Within r2SCAN on HSE06 geometries, Ir at the Sn position in rutile SnO$_2$ in P4$_2$/mnm, tetragonal (charge +2, spin 1/2, about D2h symmetry, nucleus: Sn with 6 O at 2.04 to 2.16 Å, 3.75 Å from the atom with the most spin, mean of 4 alike) is found to have a net spin on the atom (in its Voronoi cell) of -0.001 electrons.
Within HSE06 on r2SCAN geometries, an O atom (bonded to 1 Ga and 2 Zn; to 1 In, 1 Ga and 2 Zn without the defect; 1.82 Å from the defect) at interstitial H (charge -1; as a hydroxyl; nearest metals Zn at 2.6 Å, Zn at 2.6 Å, Zn at 2.6 Å, Ga at 2.7 Å and Zn at 2.7 Å) in amorphous In-Ga-Zn oxide (In:Ga:Zn = 1:3:6) (remark: such values missed their lab check; a learned potential made the glass; metals trap two of the electrons, and in HSE06 such forms are almost never as stable as charge +1; includes a lasting rearrangement of the glass) is found to have a quadrupole coupling C_Q of ¹⁷O of 4.70 MHz.
Within BEEF-vdW on rev-vdW-DF2 geometries, an ordered monolayer of the amine C4H11N (R-NH2 → RNH2*, R = butyl) on bare rutile TiO2(110) (remark: this kind of calculation missed its lab check; sensitive to the slab's thickness; at one density or more, not every molecule is bonded to the surface) is found to have a packing density with the lowest energy per molecule (out of 2.61, 3.49 and 5.23) of 2.61 molecules/nm².
O diffusion along the coincidence interface between Mo (110) and the N-terminated (111) face of TiN (matched at 14:13 surface cells, rotated by 0.8°, TiN strained by 0.2% and -2.7%) was studied in r2SCAN meta-GGA (remark: this method missed its lab check; an idealized interface), where its energy of the substitutional O above the most stable state of O there equals 0.39 eV and its energy of the interstitial O above the most stable state of O there equals 0.00 eV.
oxygen interstitial (O_i) in a-In-Ga-Zn-O with In:Ga:Zn = 2:3:1 (mean over sites) was studied in HISS (remark: a learned potential made the glass; not checked against measurements; it may sooner change its charge at some sites; a lower hop is often missed), where its lowest single-hop barrier (charge -2, the spare oxide ion moves on) equals 0.91 eV.
The reaction Zr* + 4 F* + 3 Hacac(g) → Zr vacancy + ZrF(acac)3(g) + 3 HF(g) at a top Zr atom (originally bonded to 6 F; already out on the surface, 6.4 Å from its lattice site) on fluorine-terminated m-ZrO$_2$($\bar{1}$11) with a F surface density of 18.0 nm⁻² (in a rebuilt form of the surface, 1.33 nm² cell) was studied in r2SCAN+rVV10 (remark: this method missed its lab check on which materials etch; the surface has many rebuilt forms, and lower ones may exist; the surface is metastable, as it has a lower form), where its overall reaction energy per atom removed equals 2.33 eV.
the gas-phase dissociative ionization e⁻ + SeH(NiPr2) → Se(NiPr2) + H⁺ + 2 e⁻ was studied in B2GP-PLYP-D3(BJ)//ωB97X-D3(BJ) (remark: not checked against measurements), where its thermochemical threshold energy at 0 K equals 16.05 eV.
The etch step SF6(g) → 3 F (each on 1 Al) + SF3 (near the surface, with no covalent bond to it), where the SF3 is held as a cation (SF6 breaking its S-F bond) on bare α-Al2O3(0001) (1.37 nm² cell) was studied in r2SCAN+rVV10, where its zero-point correction to the adsorption energy before reaction equals 0.02 eV and its zero-point correction to the reaction energy (from the separated reactants to the product) equals -0.15 eV.
Ti diffusion along the Σ3 (112)[1-10] symmetric tilt grain boundary in fcc Rh was studied in DFT (PBEsol) (remark: the same calculation in r2SCAN missed its lab check), where its segregation energy from its most stable site in bulk Rh (negative if bound) equals -0.09 eV.
Within r2SCAN meta-GGA, an In atom (bonded to 6 O; 2.88 Å from the defect) at interstitial H (charge -1; as a hydroxyl; nearest metals Ga at 2.5 Å, In at 2.7 Å, In at 2.9 Å, In at 2.9 Å and In at 3.0 Å) in amorphous 3:2:1 indium-gallium-zinc oxide (remark: not checked against measurements; a learned potential made the glass; it may ionize in a larger cell; metals trap two of the electrons, and in HSE06 such forms are almost never as stable as charge +1; includes a lasting rearrangement of the glass; without the cell's charged background, about 0.2 eV higher per unit of positive charge; with the core hole its sign may differ) is found to have an initial-state In 1s binding-energy shift (relative to its element's mean in the defect-free film) of 0.18 eV and an initial-state In 1s binding-energy shift (relative to the same atom without the defect) of -0.14 eV.
A complex of C at the N position and C at the N position in Si$_2$N$_2$O in Cmc2$_1$, orthorhombic (charge 0, spin 1, about C1 symmetry, nucleus: Si with 1 O at 1.62 Å, 1 N at 1.72 Å and 2 C at 1.81 to 1.82 Å, 1.82 Å from the atom with the most spin) was studied in DD-PBE0 on HSE06 geometries (remark: the isotropic part lacks core polarization), where its isotropic ²⁹Si hyperfine coupling a equals 32.9 MHz and its axial ²⁹Si hyperfine coupling b (A∥ = a + 2b) equals -1.12 MHz.
Within r2SCAN+rVV10//rev-vdW-DF2, the Langmuir–Hinshelwood step CH$_3$OH* + F* → CH$_3$O* + HF* on the (321) surface of Mo precovered with 10.8 F per nm² (1.11 nm² cell) (remark: not checked against measurements) is found to have a reaction energy (each species adsorbed separately) of -0.13 eV.